Calculated properties

Compound  Symmetry  Theory  Result
iron scandium iridium oxide FeSc17Ir6O36  No. 1  HSE06  calculated energy gap 2.36 eV
zirconium titanium carbide ZrTi5C3  No. 12  r²SCAN  bulk modulus K 185 GPa
thallium barium oxide Tl2BaO2  No. 166  r2SCAN+rVV10  volume 22.2 Å³ per atom
intermetallic FeGa4  No. 229  r²SCAN  average energy of a set of vacancies 1.49 eV